Calculated properties

Within r²SCAN, the point defect Co_{i} in bixbyite dysprosium oxide (remark: a lower state may be missing; 4f moments left out) is found to have a Co site-projected magnetic moment inside the PAW augmentation sphere, defect charge +2 of 2.50 Bohr magnetons and a Co site-projected magnetic moment inside the PAW augmentation sphere, defect charge +1 of 1.89 Bohr magnetons.

Within r²SCAN, Co on Ti's site in Pb2ZrTiO6 in R3m is found to have a Co site-projected magnetic moment inside the PAW augmentation sphere, defect charge +1 of 1.17 Bohr magnetons, a Co site-projected magnetic moment inside the PAW augmentation sphere, defect charge 0 of 0.82 Bohr magnetons and a Co site-projected magnetic moment inside the PAW augmentation sphere, defect charge -2 of 2.65 Bohr magnetons.